Computed values

## Nb2MnH2 (P-3)
r²SCAN+rVV10 results
formation energy: -0.09 eV per atom

## Ni6FeO7 (P63/mmc)
r²SCAN+U results
formation energy: -1.24 eV per atom

## NdMn2Si2 (I4/mmm)
DFT-r2SCAN results
remark: 4f moments left out
net spin moment: 0.00 μ_B/atom
experimental value: saturation moment per atom 1.03 μB (ThCr2Si2 type, powder, 4.2 K, at 20 kOe, Faraday method)

## CoAu2Te5 (P-1)
r²SCAN+rVV10 results
remark: the magnetic order is undecided
maximum magnetic moment on an individual atom: 0.08 Bohr magnetons
spontaneous magnetization: 0.00 T
magnitude of the spin polarization at the Fermi level: 6 %
energy of the lowest non-ferromagnetic order relative to the ferromagnetic state: 0.0 meV per magnetic atom